DFT results

Compound	Symmetry	Case	Method	Remark	Result
cubic Y2NiZn	Fm-3m	-	hybrid DFT (HSE06)	-	density of states within about 0.2 eV of the Fermi energy 0.479 states/eV per atom; average Fermi velocity 5.360 10⁵ m/s
tetragonal LiZnCdGaSe4	I-4	-	PBEsol+U	-	directionally averaged hole effective mass (harmonic mean) 0.378 m0; E_mix (ref. LiZn2GaSe4 and LiCd2GaSe4, both I-42m) -1.613 meV atom⁻¹
SrScSb	I4/mmm	Zr substituting for Sc, 1 in 10	GAM	doubtful: it includes the strain energy of another functional's geometry	substitution energy 0.4 eV
Fe12B5Si	Immm	neutral B-on-Fe antisite (14-fold site), 36-atom cell, from the pure elements	DFT (PBEsol)	-	E_form 2.0 eV
monoclinic Sr3Ag2In9	C2/m	neutral In-on-Sr antisite (17-fold site), calculated in a cell of 28 atoms	DFT (r2SCAN)	-	density of states within about 0.4 eV of the Fermi energy 0.294 states/eV per atom
ZrNiSi2	Cmcm	(001) surface, 7.6 Å film	SevenNet-l3i5 (machine-learned potential)	-	surface formation energy 1.3 J/m^2
hexagonal Ti2PtAgAl2	P-6m2	(11-20) facet, 8.8 Å thick	r²SCAN+SOC	doubtful: it includes the strain energy of another functional's geometry	surface formation energy 1.7 J/m^2
triclinic WCo	P-1	-	DFT (r2SCAN)	-	V/N 13 Å³/atom
trigonal Sc3In3Al2N8	P3m1	neutral In vacancy, 32-atom cell, chemical potentials of the pure elements	DFT (PBEsol)	doubtful	E_form 6.2 eV
rhombohedral BaPdCuSi	R3m	(11-20) facet, 6.3 Å thick	MS1	-	density of states within about 0.2 eV of the Fermi energy 0.502 states/eV per atom
orthorhombic KCd2F5	Immm	(100) facet, 5.2 Å thick	DFT (PBEsol)	-	surface formation energy 0.5 J/m^2
rhombohedral Ca4RuO6	R-3c	-	SevenNet-l3i5 (machine-learned potential)	-	formation energy -2.4 eV per atom
orthorhombic CsRbAu2	Amm2	(010) facet, 12.3 Å thick	DFT (PBEsol)	-	calculated band-gap energy 0.0 eV
rhombohedral InBiSe2	R3m	-	hybrid DFT (HSE06)	-	calculated Eg^dir 0.818 eV
rhombohedral Co2NiAl5	R-3m	Cu atom occupying a Co lattice site, Cu doping level: 25%	DFT (r2SCAN)	-	density of states within about 0.4 eV of the Fermi energy 0.600 states/eV per atom; near-EF spin polarization -44.38 %; net spin magnetic moment per cell 6.273 μB; largest atomic spin magnetic moment 1.782 μB
rhombohedral VRuTe3	R-3	-	HISS	doubtful: the cell and its end members may not have kept one structure	E_mix (ref. Ru2Te3 and V2Te3, both R-3) 23.46 meV atom⁻¹
triclinic Rb4In2S5	P-1	Zn atom occupying an In lattice site (site 2 of 2), 1-in-8 replacement	hybrid DFT (HSE06)	doubtful: it includes the strain energy of another functional's geometry	substitution energy 1.5 eV
Sr2Cu	Pnma	(010) surface, 4.3 Å film	DFT (PBEsol)	-	surface formation energy 0.6 J/m^2
1T-TaS2	P-3m1	Se atom occupying a Ta lattice site, 1-in-9 replacement	r²SCAN+D3(BJ)	-	cell parameter a 3.398 Å; c-axis length 5.878 Å; ⟨dNN⟩ (dopant site, 6-fold coordination) 2.432 Å; relative change in volume per atom 1.340 %
trigonal CoNi2Ga6	P-3m1	(10-10) facet, 10.4 Å thick	DFT (PBEsol)	-	density of states within about 0.2 eV of the Fermi energy 0.552 states/eV per atom
triclinic AgSeO3	P-1	free-standing 2D crystal, 1L nanosheet	r²SCAN+D3(BJ)	-	VBM depth below vacuum 6.8 eV
Ga2PSb	C2/m	(010) surface, 3.7 Å film	DFT (PBEsol)	-	E_vac − EF 4.8 eV
cubic Te	Pm-3m	(110) facet, 8.9 Å thick	DFT (PBEsol)	-	density of states within about 0.2 eV of the Fermi energy 0.727 states/eV per atom
tetragonal SrAu2ZnSn	I-4m2	Cu atom occupying a Zn lattice site, 1-in-5 replacement	vdW-DF2	-	density of states within about 0.4 eV of the Fermi energy 0.450 states/eV per atom
rhombohedral NiGeO3	R-3	(0001) facet, 18.2 Å thick	DFT (PBEsol)	-	CBM depth below vacuum 4.6 eV
trigonal Ni2AgAl3	P3m1	(11-20) facet, 4.2 Å thick	GAM	doubtful	density of states within about 0.2 eV of the Fermi energy 0.836 states/eV per atom
tetragonal ScNiC2	P4/nmm	-	DFT (PBEsol)	-	density of states within about 0.2 eV of the Fermi energy 0.424 states/eV per atom
theta-MnN	-	Cu atom occupying a Mn lattice site, 1-in-16 replacement	r²SCAN+rVV10	-	substitution energy 2.5 eV
tetragonal ZrTiO4	P-42_1m	(100) facet, 9.4 Å thick	OFR2	doubtful: it includes the strain energy of another functional's geometry	surface formation energy 1.0 J/m^2
triclinic In5GaP2Sb4	P1	Cd atom occupying an In lattice site (site 3 of 5), 1-in-10 replacement	hybrid DFT (HSE06)	-	substitution energy 0.8 eV
ZnCP2	I-42d	-	PET-OMAD-S (machine-learned potential)	-	elastic modulus C44 11.77 GPa; highest Γ-point phonon frequency of the simulation cell 1352 cm⁻¹; VRH Poisson's ratio 0.351; longitudinal wave velocity of the polycrystalline aggregate 4.432 km/s; polycrystalline shear wave velocity 2.123 km/s; elastic Debye temperature θD 248.6 K
Lu2Au2In	P4/mbm	-	DFT (PBEsol)	doubtful	density of states within about 0.2 eV of the Fermi energy 0.554 states/eV per atom